Calculated properties

When α-cristobalite SiO<sub>2</sub>(101) with 4.9 NH<sub>2</sub> per nm² and adsorbed H<sub>2</sub>S (coverage 0.61 per nm², intact) is calculated with ωB97M-V//r2SCAN+rVV10 (remark: not checked against measurements; the surface is metastable, as it has a lower form), the adsorption energy (negative if bound) is -0.42 eV.